DFT results

PBE0-D3(BJ)//ωB97X-D3(BJ) gives dissociative electron attachment to gas-phase TaClBr₄ yielding TaBr₄⁻ + Cl (remark: not checked against measurements) a minimum energy thermochemically required for the reaction at 0 K of 1.49 eV.

r2SCAN-D4//ωB97X-D3(BJ) predicts that the gas-phase ion-pair formation e⁻ + SiH3(NHtBu) → SiH3⁻ + NHtBu⁺ (rearranged) + e⁻ (remark: not checked against measurements) has a minimum energy thermochemically required for the reaction at 0 K of 7.53 eV.

PBE0-D3(BJ)//ωB97X-D3(BJ) gives the gas-phase dissociative electron attachment e⁻ + MoCl5(SMe) → MoCl5 + SMe⁻ (remark: not checked against measurements) a minimum energy thermochemically required for the reaction at 0 K of -0.85 eV.

B2GP-PLYP-D3(BJ)//ωB97X-D3(BJ) gives the gas-phase EI fragmentation pathway CFClI + e⁻ → CClI + F⁺ + 2e⁻ (remark: not checked against measurements) a minimum energy thermochemically required for the reaction at 0 K of 21.64 eV.

CCSD(T)//ωB97X-D3(BJ) gives electron-impact ion-pair formation from gas-phase PtBr₂ giving PtBr⁺ and Br⁻ (remark: not checked against measurements) a minimum energy thermochemically required for the reaction at 0 K of 9.14 eV.

CCSD(T)//ωB97X-D3(BJ) gives O-atom loss on electron ionization of gaseous RuOCl₄ (products: RuCl₄⁺ + O + 2 e⁻) (remark: not checked against measurements; some of this molecule's thresholds have a large triples correction) a minimum energy thermochemically required for the reaction at 0 K of 13.10 eV.

r2SCAN-D4//ωB97X-D3(BJ) gives the gas-phase dissociative ionization e⁻ + HfCl(NMe2)3 → Hf(NMe2)3⁺ + Cl + 2 e⁻ (remark: not checked against measurements) a minimum energy thermochemically required for the reaction at 0 K of 10.89 eV.

r2SCAN-D4//ωB97X-D3(BJ) predicts that the gas-phase dissociative electron attachment e⁻ + ZrEtCl2 → ZrEtCl + Cl⁻ (remark: not checked against measurements; a ground state's spin is unsure) has a minimum energy thermochemically required for the reaction at 0 K of 1.79 eV.

CCSD(T)//ωB97X-D3(BJ) predicts that dissociative electron attachment to gas-phase GeH₃Cl yielding GeH₃⁻ + Cl (remark: not checked against measurements) has a minimum energy thermochemically required for the reaction at 0 K of 2.47 eV.

r2SCAN-D4//ωB97X-D3(BJ) gives the gas-phase dissociative ionization e⁻ + Rh(Me-amd)(CO) → Rh(CO) + Me-amd⁺ (rearranged) + 2 e⁻ (Me-amd: N,N'-dimethylacetamidinato) (remark: not checked against measurements) a minimum energy thermochemically required for the reaction at 0 K of 11.51 eV.

ωB97M-V//ωB97X-D3(BJ) gives electron-impact ion-pair formation from gas-phase GaCl(NH₂) giving Ga(NH₂)⁺ and Cl⁻ (remark: not checked against measurements) a minimum energy thermochemically required for the reaction at 0 K of 7.30 eV.

PBE0-D3(BJ)//ωB97X-D3(BJ) predicts that the gas-phase dissociative ionization e⁻ + Te(SiMe3)2 → Te(SiMe3) + SiMe3⁺ + 2 e⁻ (remark: not checked against measurements) has a minimum energy thermochemically required for the reaction at 0 K of 9.16 eV.

PBE0-D3(BJ)//ωB97X-D3(BJ) predicts that the gas-phase dissociative ionization e⁻ + AgCp → Ag + Cp⁺ + 2 e⁻ (remark: not checked against measurements) has a minimum energy thermochemically required for the reaction at 0 K of 9.67 eV.

r2SCAN-D4//ωB97X-D3(BJ) gives the gas-phase ion-pair formation e⁻ + SiHMe(OEt) → SiH(OEt)⁺ + CH3⁻ + e⁻ (remark: not checked against measurements) a minimum energy thermochemically required for the reaction at 0 K of 10.52 eV.

ωB97M-V//ωB97X-D3(BJ) gives the production of CF₃⁻ plus As(CF₃) by dissociative attachment of a free electron to vapor-phase As(CF₃)₂ (remark: not checked against measurements) a minimum energy thermochemically required for the reaction at 0 K of 0.70 eV.

B2GP-PLYP-D3(BJ)//ωB97X-D3(BJ) predicts that the gas-phase dissociative ionization e⁻ + Rh(MeCp)(cod) → Rh(cod)⁺ + MeCp + 2 e⁻ (cod: 1,5-cyclooctadiene) (remark: not checked against measurements) has a minimum energy thermochemically required for the reaction at 0 K of 10.25 eV.